First-principles data

r²SCAN+U predicts that Mg₄MnO₅ [C2/m, no. 12] has an average vibrational frequency of the magnesium atoms of 338 cm-1, an average vibrational frequency of the manganese atoms of 211 cm-1 and an average vibrational frequency of the oxygen atoms of 427 cm-1.
r2SCAN gives BaH₆IrNa [F-43m, no. 216] an average vibrational frequency of the sodium atoms of 112 cm-1, an average vibrational frequency of the barium atoms of 100 cm-1, an average vibrational frequency of the iridium atoms of 109 cm-1 and an average vibrational frequency of the hydrogen atoms of 1108 cm-1.